Calculated properties

Task: estimate the PBEsol result for Mo substituting for Fe in L12 Fe3Ga (space group Pm-3m) (1 in 24).
Answer: a-axis length 3.608 Å, doped-site bond distance d_avg, averaged over the 12 nearest neighbours 2.595 Å and relative change in mean atomic volume 0.817 %

Task: estimate the r2SCAN result for a (100)-oriented W2RuPt surface (space group I4/mmm) (7.8 Å thin film).
Answer: average nearest-neighbor distance ⟨d_NN⟩ 2.643 Å, distance between the top and bottom atomic planes of the slab 5.803 Å and shortest interatomic distance 2.617 Å

Task: estimate the optB88-vdW result for Pt2Pd4B (space group Fddd).
Answer: density of states N(E) averaged over approximately E_F ± 0.4 eV 0.983 states/eV per atom

Task: estimate the HISS result for LaCu2Bi2S2O4 (space group C2/m).
Answer: density of states N(E) averaged over approximately E_F ± 0.4 eV 0.237 states/eV per atom